DFT results

| formula | symmetry | case | method | result |
|---|---|---|---|---|
| CaPbTi2O6 | Pmm2 | -0.75% [010] uniaxial strain | PBEsol | calculated smallest direct gap 2.763 eV |
| MgCd5Se3Te3 | P3m1 | - | PBEsol | hole mass (harmonic mean over directions) 0.179 m_e |
| VPtTe4 | P2/m | - | PBE+D3(BJ) | volume 24.7 Å³ per atom |
| austenitic Ni2MnGa | - | -1% isotropic strain within the (001) plane | PET-OMat-S (machine-learned potential) | volume 12.1 Å³ per atom |
| ScCu2InO4 | P-3m1 | - | PBEsol | bulk modulus 141 GPa |
| TiSn2S3Se3 | - | nanosheet, uniaxial ε = -1% along the shortest lattice translation | r2SCAN | calculated smallest direct gap 0.827 eV |
| CoAuBi4 | C2/m | - | vdW-DF2 | volume 29.6 Å³ per atom |
| CrTa2CN2 | Imm2 | - | PBEsol | volume 10.1 Å³ per atom |
| SrPbPBr | Pmm2 | - | r2SCAN | lowest optical phonon at the zone centre (negative if imaginary) -26.53 cm⁻¹ |
| copper(I) tetrathiomolybdate | - | nanosheet | GLLB-SC | calculated band gap 1.98 eV |
| ordered In0.25Ga0.5Al0.25S | P3m1 | - | r2SCAN | mean electron mass 0.69 electron masses |
| ordered TiS0.5Se1.5 | - | nanosheet, in-plane uniaxial ε = -0.75%, ⊥ shortest lattice translation | LDA | transverse strain in the plane 0.138 % |